First-principles data

DFT-PBEsol gives substitutional molybdenum (Mo_Co) in face-centered cubic Co (remark: the same calculation in RPBE missed its lab check) a relaxation volume of 2.6 Å³, a slope of the formation energy with tensile biaxial strain in the (111) plane of -56 meV/% and a slope of the formation energy with tensile strain under uniaxial stress along [100] of -10 meV/%.

DFT-r2SCAN gives W on Ti's site in TiSi2 (Fddd) (with a the shortest axis and c the longest) a relaxation volume (192-site supercell) of -3.1 Å³, a distance from the defect atom to the nearest Si atom of 2.56 Å and a Bader charge of the W defect atom of 0.14 e.

DFT-HSE06 predicts that the nitrogen interstitial neighboring the nitrogen interstitial (Nᵢ–Nᵢ) in monoclinic HfO₂ (in its lowest form at each charge) (remark: not checked against measurements) has a relaxation volume (charge +2, Fermi level at the valence band top) of 15.5 Å³, a relaxation volume (charge +2, Fermi level at the conduction band bottom) of 15.6 Å³, a slope of the formation energy with tensile biaxial strain in the (001) plane (charge +2, Fermi level at the valence band top) of -158 meV/% and a slope of the formation energy with tensile strain under uniaxial stress along [100] (charge +2, Fermi level at the valence band top) of -43 meV/%.

DFT-PBEsol predicts that Ni on Co's site in B20 CoSi (P213) (remark: not checked against measurements) has a relaxation volume of 0.6 Å³, a slope of the formation energy with tensile biaxial strain in the (001) plane of -11 meV/% and a slope of the formation energy with tensile strain under uniaxial stress along [100] of -4 meV/%.